- MgZrTa (Cmme, orthorhombic): DFT-r2SCAN plasma frequency 4.05 eV, rms Fermi velocity 3.81 ×10⁵ m/s, resistivity times mean free path 13.0 ×10⁻¹⁶ Ω m², lowest plasma frequency 2.38 eV, highest plasma frequency 5.02 eV, resistivity times mean free path along best axis 8.29 ×10⁻¹⁶ Ω m²
- CaPdGa₅ (P4/mmm, tetragonal): DFT-r2SCAN volume 18.5 Å³ per atom